Calculated properties

At the DFT (r2SCAN) level, Hf3Zr3PtLi (space group R3, #146) shows a density of states within about 0.2 eV of the Fermi level of 1.213 states/eV per atom, an elastic constant C11 of 124.6 GPa, an elastic constant C12 of 99.84 GPa, an elastic constant C13 of 102.8 GPa, an elastic constant C33 of 113.8 GPa and an elastic constant C44 of 37.84 GPa.
At the DFT (PBEsol) level, Mg4Pt2GaSn (space group P-6m2, #187) shows a volume of 18.5 Å³/atom.